First-principles data

LDA run on Bi2BaTe4, two-dimensional crystal finished: electron affinity = 4.67 eV